Simulation summary

compound	space group	theory	magnetization M [μ_B/atom]
Ti3IrC2	P63/mmc	r2SCAN meta-GGA	0.0